Sn$_{2}$ZnNi$_{4}$Y (11-20) surface in R-3m, 8.4-Å-thick slab / GAM / work function 4.11 eV
Sn$_{12}$CuAu$_{6}$ (11-20) surface in R-3, 12.1-Å-thick slab / r2SCAN+rVV10 / work function 4.25 eV
AlRu$_{3}$Sc$_{2}$ (100) surface in Cmmm, 8.7-Å-thick slab / DFT-HSE06 / work function 4.18 eV
In$_{3}$Cu$_{2}$Au$_{3}$Pd (10-10) surface in P-62m, 13.2-Å-thick slab / vdW-DF3-opt1 / work function 4.94 eV
AuV$_{6}$ (10-10) surface in R-3, 16.1-Å-thick slab / AM05 / work function 3.87 eV
CaBi in P4/mmm, (110) surface, 5.2 Å film / DFT-PBEsol / work function 3.57 eV
GeSiC (110) surface in I4$_{1}$md, 3.6-Å-thick slab / r2SCAN+SOC / work function 4.69 eV
ZrTaC2 in P4/nmm, (101) surface, 9.1 Å film / DFT-HSE06 (remark: doubtful) / work function 3.94 eV